Computed values

[EAM (force field)] Au₂Cu₃ (space group R3̄m, No. 166): c44 = 29.93 GPa, Poisson's ratio (Hill) = 0.402, longitudinal wave speed cL in a polycrystal = 3.587 km/s, aggregate shear-wave velocity VS = 1.454 km/s, Debye temperature derived from elastic moduli = 202.2 K
[MACE-MPA-0 (machine-learned potential)] CdCoC₄N₄Se₄ (space group I4̄, No. 82) (remark: doubtful: it relaxed to a cell whose proportions differ from the given one's by over 8%): c44 = 2.50 GPa, Poisson's ratio (Hill) = 0.207, longitudinal wave speed cL in a polycrystal = 1.644 km/s, aggregate shear-wave velocity VS = 0.999 km/s, Debye temperature derived from elastic moduli = 110.8 K
[MACE-MPA-0 (machine-learned potential)] Rh₄PtSi₂ (space group R3̄m, No. 166): c44 = 84.35 GPa, Poisson's ratio (Hill) = 0.426, longitudinal wave speed cL in a polycrystal = 4.752 km/s, aggregate shear-wave velocity VS = 1.708 km/s, Debye temperature derived from elastic moduli = 236.8 K
[PET-OMat-S (machine-learned potential)] Pd₃Pt₂Ni₃ (space group R3m, No. 160): c44 = 61.21 GPa, Poisson's ratio (Hill) = 0.337, longitudinal wave speed cL in a polycrystal = 4.640 km/s, aggregate shear-wave velocity VS = 2.302 km/s, Debye temperature derived from elastic moduli = 320.0 K
[PET-OMat-S (machine-learned potential)] FeSi₅ (space group I4/mcm, No. 140): c44 = 18.47 GPa, Poisson's ratio (Hill) = 0.342, longitudinal wave speed cL in a polycrystal = 6.657 km/s, aggregate shear-wave velocity VS = 3.262 km/s, Debye temperature derived from elastic moduli = 461.0 K
[PET-MAD-S 1.6+D3(BJ) (machine-learned potential)] InSCl (space group R3m, No. 160): c44 = 4.49 GPa, Poisson's ratio (Hill) = 0.340
[MACE-MPA-0+D3(BJ) (machine-learned potential)] Rb₃ClBr₂ (space group P3̄m1, No. 164): c44 = 11.95 GPa, Poisson's ratio (Hill) = 0.298, longitudinal wave speed cL in a polycrystal = 2.667 km/s, aggregate shear-wave velocity VS = 1.430 km/s, Debye temperature derived from elastic moduli = 140.9 K
[PET-OMAD-S+D3(BJ) (machine-learned potential)] GaGeS₃ (space group P3̄1m, No. 162): c44 = 2.89 GPa, Poisson's ratio (Hill) = 0.316
[MACE-MPA-0 (machine-learned potential)] TaMoC₂ (space group P6̄m2, No. 187): c44 = 65.81 GPa, Poisson's ratio (Hill) = 0.358, longitudinal wave speed cL in a polycrystal = 6.700 km/s, aggregate shear-wave velocity VS = 3.147 km/s, Debye temperature derived from elastic moduli = 474.9 K
[PET-OMat-S (machine-learned potential)] Zr₂PtSiGe (space group I4/m, No. 87): c44 = 101.7 GPa, Poisson's ratio (Hill) = 0.285, longitudinal wave speed cL in a polycrystal = 5.244 km/s, aggregate shear-wave velocity VS = 2.876 km/s, Debye temperature derived from elastic moduli = 367.7 K
[BEEF-vdW] Ga₄B₂As₅Sb (space group P3m1, No. 156): c44 = 35.18 GPa, Poisson's ratio (Hill) = 0.238, Vickers hardness predicted by an empirical model = 6.217 GPa, longitudinal wave speed cL in a polycrystal = 4.853 km/s, aggregate shear-wave velocity VS = 2.845 km/s, Debye temperature derived from elastic moduli = 336.8 K
[PBEsol] CdGa₂PbAs₄ (space group I4̄2m, No. 121): c44 = 36.69 GPa, Poisson's ratio (Hill) = 0.296, longitudinal wave speed cL in a polycrystal = 3.982 km/s, aggregate shear-wave velocity VS = 2.145 km/s, Debye temperature derived from elastic moduli = 240.6 K
[HSE12s] IrSn2 (space group Fm-3m): c44 = 35.28 GPa, Poisson's ratio (Hill) = 0.373, longitudinal wave speed cL in a polycrystal = 4.071 km/s, aggregate shear-wave velocity VS = 1.833 km/s, Debye temperature derived from elastic moduli = 222.6 K
[PET-MAD-S 1.6 (machine-learned potential)] Cs₂Sc₂Bi₂S (space group I4/mmm, No. 139): c44 = 8.57 GPa, Poisson's ratio (Hill) = 0.191, longitudinal wave speed cL in a polycrystal = 2.782 km/s, aggregate shear-wave velocity VS = 1.720 km/s, Debye temperature derived from elastic moduli = 171.7 K
[r2SCAN] CoPt₂In₃ (space group P3̄m1, No. 164) (remark: doubtful: the cell is unstable against strain in DFT): c44 = 21.48 GPa, Poisson's ratio (Hill) = 0.407, longitudinal wave speed cL in a polycrystal = 3.574 km/s, aggregate shear-wave velocity VS = 1.413 km/s, Debye temperature derived from elastic moduli = 184.1 K
[PET-OMAD-S (machine-learned potential)] Au₆ZnGa (space group P6̄m2, No. 187): c44 = 10.42 GPa, Poisson's ratio (Hill) = 0.452, longitudinal wave speed cL in a polycrystal = 3.141 km/s, aggregate shear-wave velocity VS = 0.929 km/s, Debye temperature derived from elastic moduli = 124.1 K
[MACE-MPA-0 (machine-learned potential)] Ti₄W₅ (space group I4/mmm, No. 139): c44 = 52.52 GPa, Poisson's ratio (Hill) = 0.353, longitudinal wave speed cL in a polycrystal = 4.746 km/s, aggregate shear-wave velocity VS = 2.263 km/s, Debye temperature derived from elastic moduli = 298.6 K
[MACE-MPA-0 (machine-learned potential)] MgY₂SnO₆ (space group P6̄m2, No. 187): c44 = 68.28 GPa, Poisson's ratio (Hill) = 0.329, longitudinal wave speed cL in a polycrystal = 6.520 km/s, aggregate shear-wave velocity VS = 3.289 km/s, Debye temperature derived from elastic moduli = 457.4 K
[MACE-MPA-0 (machine-learned potential)] MgYAg₂ (space group P6₃/mmc, No. 194): c44 = 28.36 GPa, Poisson's ratio (Hill) = 0.304, longitudinal wave speed cL in a polycrystal = 4.097 km/s, aggregate shear-wave velocity VS = 2.174 km/s, Debye temperature derived from elastic moduli = 256.8 K
[Stillinger-Weber (force field)] Cd₆TeS₅ (space group P31m, No. 157): c44 = 34.05 GPa, Poisson's ratio (Hill) = 0.238, longitudinal wave speed cL in a polycrystal = 4.572 km/s, aggregate shear-wave velocity VS = 2.680 km/s, Debye temperature derived from elastic moduli = 297.9 K
[r2SCAN] CoSnBr₆ (space group R3̄, No. 148): c44 = 21.98 GPa, highest spin magnetic moment among all atomic sites = 2.560 μB, Poisson's ratio (Hill) = 0.240, longitudinal wave speed cL in a polycrystal = 3.247 km/s, aggregate shear-wave velocity VS = 1.899 km/s, Debye temperature derived from elastic moduli = 207.4 K
[SevenNet-0 (machine-learned potential)] Cd₂B₂SiO₇ (space group P4̄2₁m, No. 113): c44 = 36.25 GPa, Poisson's ratio (Hill) = 0.323, longitudinal wave speed cL in a polycrystal = 6.712 km/s, aggregate shear-wave velocity VS = 3.431 km/s, Debye temperature derived from elastic moduli = 525.6 K
[SevenNet-l3i5 (machine-learned potential)] W₃ReO₁₂ (space group I4mm, No. 107) (remark: doubtful): c44 = 57.13 GPa, Poisson's ratio (Hill) = 0.286, longitudinal wave speed cL in a polycrystal = 7.510 km/s, aggregate shear-wave velocity VS = 4.112 km/s, Debye temperature derived from elastic moduli = 563.4 K
[PET-OMat-S (machine-learned potential)] Mg8S3Se4Te (space group P4/mmm): c44 = 40.81 GPa, Poisson's ratio (Hill) = 0.222, longitudinal wave speed cL in a polycrystal = 5.561 km/s, aggregate shear-wave velocity VS = 3.326 km/s, Debye temperature derived from elastic moduli = 399.7 K